DFT results

At the LDA level, Sr3ZrTi2O9 (P-3m1, No. 164) (uniaxially strained by +3% along [0001], zero transverse strain) (remark: doubtful) shows a reciprocal of the direction-averaged inverse hole effective mass of 1.185 mₑ.
At the optB88-vdW level, Pb2HfNbO6 (P4/mmm) (+1.5% biaxial strain in the (001) plane, other dimensions held) (remark: doubtful) shows a total energy per atom referenced to zero strain of 8.030 meV per atom.
At the r²SCAN level, cubic CsPbBr3 (uniaxially strained by -0.8% along [111]) shows a theoretical band gap of 2.03 eV.
According to PET-MAD-S 1.6 (machine-learned potential), BiGaN2 (P4/mmm, No. 123) has a bulk modulus K of 158 GPa.